First-principles data

Task: estimate the rev-vdW-DF2 result for Ti2Ir (I4/mmm).
Answer: Debye temperature from elastic wave velocities 414.0 K

Q: What does PBEsol give for K2PdS2 (Cmc2_1)?
A: The Debye temperature from elastic wave velocities is 237.2 K.

Q: What does PBEsol give for SrInF5 (P-1)?
A: The Debye temperature from elastic wave velocities is 324.2 K.

Q: What does PBEsol give for CsKRb2Mg4As4 (I4mm)?
A: The Debye temperature from elastic wave velocities is 234.3 K.

Q: What does PBEsol give for Ta5Pt (Cmmm)?
A: The Debye temperature from elastic wave velocities is 275.5 K.

Q: What does PBEsol give for ScInN2 (C2/m)?
A: The Debye temperature from elastic wave velocities is 606.8 K.

Task: estimate the HSE06 result for TaNi (P4/nmm).
Answer: Debye temperature from elastic wave velocities 363.5 K

Task: estimate the PBEsol result for Sc5In3N8 (Pmmm).
Answer: Debye temperature from elastic wave velocities 668.2 K

Task: estimate the N12 result for Mg2HfTiN4 (P2/m).
Answer: Debye temperature from elastic wave velocities 720.9 K

Task: estimate the CAM-B3LYP result for CsAgCdO2 (C2/m).
Answer: Debye temperature from elastic wave velocities 156.2 K

Q: What does PBEsol give for CoCuAl (I4mm)?
A: The Debye temperature from elastic wave velocities is 494.5 K.

Task: estimate the PBEsol result for BaAcGaO4 (I4mm).
Answer: Debye temperature from elastic wave velocities 375.2 K